Computed values

dried amorphous SiO2, with strained, exposed Si and 1.4 free OH per nm², reaction O-H* + HfCl4 → O-HfCl3* + HCl (first ligand exchange), surface cell area 1.45 nm² by transition-state theory on r2SCAN+rVV10 (remark: this method missed its lab check on barriers; a higher saddle may lie on the way; a lower path may exist; one patch of a glass that a learned potential made) → log10 of the reaction rate per free site in s⁻¹ from the gas at 1 Torr and 300 °C 4.0, log10 of the reaction rate per free site in s⁻¹ from the gas at 1 Torr and 400 °C 3.6, log10(k/s⁻¹) from the adsorbed state at 100 °C 2.3, log10(k/s⁻¹) from the adsorbed state at 200 °C 4.5, log10(k/s⁻¹) from the adsorbed state at 300 °C 5.9, log10(k/s⁻¹) from the adsorbed state at 400 °C 6.9